4H-SiC slab with SiO2-covered polar surfaces, Si atom (bonded to 3 C at 1.83 to 1.88 Å and 1 N at 1.90 Å; bonded to the added N; 1.0 Å into the 4H-SiC from the interface at the Si face (0001) of 4H-SiC) at a C dangling bond (backed by three Si, a C adatom over a second-layer C) with N in place of the C (charge +2; 0.1 Å into the 4H-SiC from the interface at the Si face (0001) of 4H-SiC) in a stack | r2SCAN ΔSCF on HSE06 geometries (remark: atoms' shifts narrowly missed their lab check; one small model of the interface; a final state kept from drawing electrons into an empty level; the frozen core made Si's shifts 12% too large in test molecules) | Si 2p core-level shift relative to the mean binding energy inside defect-free 4H-SiC 2.13 eV
4H-SiC (P63mc, No. 186), pair made of a B substitutional on C and interstitial F, 4H polytype, charge +2, on the C site with 4 Si at 1.89 Å, atom: Si with 3 C at 1.82 to 1.83 Å and 1 F at 1.85 Å, 1.9 Å from the defect | HSE06 ΔSCF on r2SCAN geometries (remark: such values missed their lab check; the frozen core may make Si's shifts 10 to 20% too large) | Si 2p core-level shift relative to the same site in the perfect crystal 1.99 eV | Si 2p core-level binding energy shift relative to the average over Si sites in the perfect crystal 2.01 eV
SiO2 on Si(001), Si atom (bonded to 3 O at 1.64 to 1.65 Å and 1 Si at 2.36 Å; 1.3 Å from the defect's centre; 1.0 Å into the amorphous SiO2 from the interface) at a regular Si-Si bond with added F (charge -1; 0.3 Å into the amorphous SiO2 from the interface) in a stack | r2SCAN ΔSCF on HSE06 geometries (remark: atoms' shifts narrowly missed their lab check; one small model of the interface; the passivant doesn't stay bonded at the defect; the frozen core made Si's shifts 12% too large in test molecules; includes this model's interface dipole) | silicon 2p core-electron binding energy relative to its average inside the Si with the defect absent 2.41 eV
monoclinic HfO2(001) on amorphous SiO2, Si atom (bonded to 3 O at 1.61 to 1.65 Å and 1 Si at 2.37 Å; 1.4 Å from the defect's centre; 4.2 Å into the amorphous SiO2 from the interface) at an O vacancy (charge 0; 4.6 Å into the amorphous SiO2 from the interface) in a stack | HSE06 ΔSCF (remark: atoms' shifts narrowly missed their lab check; one small model of the interface; the frozen core made Si's shifts 12% too large in test molecules) | Si 2p binding energy shift relative to the average inside the defect-free amorphous SiO2 -0.72 eV